Calculated properties

## VReSi4 (C2/m, monoclinic)
PBEsol results
remark: without LO-TO splitting
highest Γ-point phonon frequency: 470 1/cm